Computed values

At the r2SCAN level, an extra H atom in amorphous TaC (in one cell, at the most stable site, with nearby atoms Ta 1.93, Ta 2.00, Ta 2.05 Å away, without zero-point energy) (remark: not checked against measurements; a learned potential made the glass) shows an E_sol (most stable site, per atom, vs. H2 gas) of -0.39 eV.
At the RPBE on rescaled r2SCAN geometries level, an added hydrogen atom in amorphous Ta75Si25 (single structural model, most stable position, neighboring tantalum atoms at 1.96, 1.96, 2.03 and 2.04 Å, no zero-point correction) (remark: the same calculation in r2SCAN missed its lab check on diffusion barriers; a learned potential made the glass) shows an E_sol (most stable site, per atom, vs. H2 gas) of -0.27 eV.
At the RPBE on rescaled r2SCAN geometries level, an added oxygen atom in amorphous Cu50Ta50 (not ZPE-corrected, mean across cells) (remark: not checked against measurements; the glass itself settled at a site, which makes this unsure; a most stable site has a host atom moved to another place, and a lower one may have been missed; a learned potential made the glass) shows an incorporation energy per atom at the most stable site (triplet O2 gas reference) of -3.45 eV.
According to PBEsol on rescaled r2SCAN geometries, an added hydrogen atom in amorphous Ru37Ta37N26 (in one cell, at the most stable site, with nearby atoms Ru 1.68, Ta 2.01, Ta 2.10 Å away, without zero-point energy) (remark: not checked against measurements; a learned potential made the glass) has an E_sol (most stable site, per atom, vs. H2 gas) of -0.50 eV.
According to RPBE on rescaled r2SCAN geometries, an added helium atom in amorphous MoN (in one cell, at the most stable site, with nearby atoms Mo 2.22, N 2.38, N 2.44, N 2.46, N 2.48, Mo 2.56 Å away, without zero-point energy) (remark: not checked against measurements; a learned potential made the glass) has a solution energy at the most stable site per atom, from He gas of 0.88 eV.
At the r2SCAN level, an added bromine atom in amorphous TiSi (not ZPE-corrected, mean across cells) (remark: not checked against measurements; a site's energy may be too low, if the glass itself settled; a most stable site has a host atom moved to another place, and a lower one may have been missed; a learned potential made the glass) shows an E_sol (most stable site, per atom, vs. Br2 gas) of 0.38 eV.
At the r2SCAN level, an added sulfur atom in amorphous W2N (not ZPE-corrected, mean across cells) (remark: not checked against measurements; a site's energy may be too low, if the glass itself settled; a cell of the glass isn't fully settled; a most stable site has a host atom moved to another place, and a lower one may have been missed; the glass itself settled at a site, which makes this unsure; a learned potential made the glass) shows an incorporation energy per atom at the most stable site (triplet S2 gas reference) of -1.71 eV.
At the RPBE on rescaled r2SCAN geometries level, an added sulfur atom in amorphous Ti35Si22N43 (single structural model, most stable position, neighboring titanium atoms at 2.43, 2.55, 2.58 and 2.61 Å, no zero-point correction) (remark: not checked against measurements; a site's energy may be too low, if the glass itself settled; a learned potential made the glass) shows an incorporation energy per atom at the most stable site (triplet S2 gas reference) of -2.42 eV.
At the RPBE on rescaled r2SCAN geometries level, an added chlorine atom in amorphous Ti42C17N41 (in one cell, at the most stable site, with nearby atoms Ti 2.58, Ti 2.86, Ti 2.87, N 2.95, Ti 3.05, Ti 3.17 Å away, without zero-point energy) (remark: not checked against measurements; a site's energy may be too low, if the glass itself settled; a most stable site has a host atom moved to another place, and a lower one may have been missed; a learned potential made the glass) shows an E_sol (most stable site, per atom, vs. Cl2 gas) of -0.68 eV.
At the r2SCAN level, an added oxygen atom in amorphous Ti38B25N37 (single structural model, most stable position, neighboring titanium atoms at 1.91, 1.94, 2.05 and 2.07 Å, no zero-point correction) (remark: not checked against measurements; a cell of the glass isn't fully settled; a learned potential made the glass) shows an incorporation energy per atom at the most stable site (triplet O2 gas reference) of -4.79 eV.
At the PBEsol on rescaled r2SCAN geometries level, an extra Cl atom in amorphous Ta4N (in one cell, at the most stable site, with nearby atoms Ta 2.42, Ta 2.48, Ta 2.48, Ta 2.49, Ta 2.63, N 2.70, Ta 2.74 Å away, without zero-point energy) (remark: not checked against measurements; a most stable site has a host atom moved to another place, and a lower one may have been missed; a learned potential made the glass) shows an E_sol (most stable site, per atom, vs. Cl2 gas) of -0.70 eV.
According to RPBE on rescaled r2SCAN geometries, an extra C atom in amorphous WN (in one cell, at the most stable site, with nearby atoms W 2.05, W 2.07, W 2.09, W 2.16, W 2.22 Å away, without zero-point energy) (remark: not checked against measurements; a most stable site has a host atom moved to another place, and a lower one may have been missed; a learned potential made the glass) has a solution energy at the most stable site per atom, relative to diamond of 0.10 eV.